Computed values

trigonal ordered Hg₀.₁₂₅Zn₀.₈₇₅S (space group P3m1, trigonal), neutral Hg-on-Zn antisite (HgZn) (site 4 of 7), 48-atom cell, chemical potentials of the pure elements by PET-OMAD-S+D3(BJ) (machine-learned potential) → E_form 1.4 eV
monoclinic Mg₃Y₂Si₃N₈ (space group Pm, monoclinic), neutral N vacancy (VN) (site 4 of 6), 32-atom cell, chemical potentials of the pure elements by HSE06 hybrid DFT (remark: doubtful: it includes the strain energy of another functional's geometry) → E_form 3.4 eV
orthorhombic ordered Mg₀.₅Zn₀.₅O (space group Pmc2₁, orthorhombic), neutral Zn self-interstitial (Znᵢ), 32-atom cell, chemical potentials of the pure elements by DFT-LDA (remark: doubtful: it includes the strain energy of another functional's geometry) → E_form 3.8 eV
cubic Yb₄Bi₃ (space group I4̄3d, cubic), neutral interstitial C atom (Cᵢ), ytterbium-rich, 28 atoms/cell by r2SCAN meta-GGA (remark: doubtful) → E_form 3.0 eV
tetragonal SrSnS₂F (space group P4/nmm, tetragonal), neutral S-on-Sn antisite (SSn), 40-atom cell, chemical potentials of the pure elements by SCAN+rVV10 (remark: doubtful: it includes the strain energy of another functional's geometry) → E_form 1.7 eV
HfTi2Zn3 (space group P4/mmm), neutral Hf-on-Ti antisite, 24-atom cell, from the pure elements by WC (remark: doubtful: it includes the strain energy of another functional's geometry) → E_form -0.1 eV
triclinic MgPt₂Pd₈ (space group P1̄, triclinic), neutral Pt vacancy (VPt), 33-atom cell, chemical potentials of the pure elements by r2SCAN meta-GGA → E_form 1.4 eV
tetragonal In₂Al₂PSb₃ (space group P4̄m2, tetragonal), neutral Sb-on-P antisite (SbP), 32-atom cell, chemical potentials of the pure elements by PBEsol+D3 (remark: doubtful: it includes the strain energy of another functional's geometry) → E_form 0.1 eV
tetragonal PtPdSi (space group P4/nmm, tetragonal), neutral Pt-on-Pd antisite (PtPd), 24-atom cell, chemical potentials of the pure elements by DFT (PBEsol) → E_form 0.2 eV
Zr5Pb3As (space group P63/mcm), neutral Pb vacancy, 36-atom cell, from the pure elements by SevenNet-0 (machine-learned potential) → E_form 2.3 eV
trigonal MnNiCl₆ (space group P3̄1m, trigonal), neutral Cl self-interstitial (Clᵢ), 24-atom cell, chemical potentials of the pure elements by rVV10 → E_form 1.1 eV
orthorhombic Li₂S (space group Pnma, orthorhombic), neutral Li vacancy (VLi) (3-fold site), lithium-rich, 48 atoms/cell by optPBE-vdW (remark: doubtful: it includes the strain energy of another functional's geometry) → E_form 3.0 eV
tetragonal SrMg₅ (space group P4/mmm, tetragonal), neutral Mg vacancy (VMg) (site 2 of 3), magnesium-rich, 54 atoms/cell by r2SCAN meta-GGA (remark: doubtful) → E_form 0.7 eV
monoclinic Cd₅ZnSe₄Te₂ (space group Cm, monoclinic), neutral Se vacancy (VSe) (site 1 of 4), 36-atom cell, chemical potentials of the pure elements by HSE06 hybrid DFT → E_form 3.1 eV
tetragonal CsMg₂Zn₂As₃ (space group P4̄m2, tetragonal), neutral interstitial Ar atom (Arᵢ), 32-atom cell, chemical potentials of the pure elements by r²SCAN+D3(BJ) → E_form 2.7 eV
tetragonal Nb₂Rh₉Zn (space group P4/mmm, tetragonal), neutral Nb-on-Zn antisite (NbZn), 48-atom cell, chemical potentials of the pure elements by N12 (remark: doubtful: it includes the strain energy of another functional's geometry) → E_form -1.5 eV